Formula & Case & Theory & Remark & Quadrupole coupling C_Q of ¹⁷O [MHz] \\
\hline
Ga-Zn-O in the amorphous phase (Ga:Zn at. ratio 2:1) & O atom (bonded to 2 Ga and 1 Zn; 3.16 Å from the defect) at an O vacancy (charge +2; the missing O was bonded to 2 Ga and 1 Zn; nearest metals Ga at 2.0 Å, Ga at 2.4 Å, Zn at 2.9 Å, Ga at 3.0 Å and Zn at 3.7 Å) & LAK on r2SCAN geometries & such values missed their lab check; a learned potential made the glass; includes a lasting rearrangement of the glass & 5.45 \\